First-principles data

Crystal  Space group  Theory  Remark  E_mix (ref. W2S3Se and Re2S3Se, both P3m1) [meV atom⁻¹]
ReWS3Se  P3m1  SevenNet-0 (machine-learned potential)  doubtful: it includes the strain energy of another functional's geometry  19.88